Simulation summary

At the DFT-r2SCAN level, an O–vacancy defect pair (O(As)–V(Al)) in zinc-blende aluminum arsenide (charge state 0, C_3v symmetry) (remark: the ground state's spin is unsure) shows a mean O–Al distance over 3 neighbors of the defect O atom in a 64-site cell with one k-point of 1.921 Å and a net spin magnetic moment of 2 Bohr magnetons.